According to r2SCAN+rVV10//rev-vdW-DF2, SiClOCH3* → SiOCH3* + Cl* on the Si-terminated TaSi2(10-12) surface (remark: not checked against measurements) has a ΔE of reaction with adsorbates at infinite separation of -0.51 eV.

At the scalar-relativistic r2SCAN level, an isolated pair of neutral H and Nb atoms (lowest electronic state found, spin-unrestricted) shows a Nα − Nβ at R = 0.25 Å of 6, a Nα − Nβ at R = 0.3 Å of 6, a Nα − Nβ at R = 0.35 Å of 6, a Nα − Nβ at R = 0.4 Å of 4, a Nα − Nβ at R = 0.45 Å of 4 and a Nα − Nβ at R = 0.5 Å of 4.

According to RPBE, the Σ5 (210)[001] symmetric tilt grain boundary in rock-salt TaC (remark: not checked against measurements) has a specific grain boundary energy of 1.629 J/m2.

At the rev-vdW-DF2//r2SCAN+rVV10 level, triisobutylaluminium adsorbed on clean Mo(110) surface (surface cell area 1.54 nm²) (remark: this method missed its lab check on desorption) shows an adsorption energy of the intact molecule, negative when bound of -2.59 eV.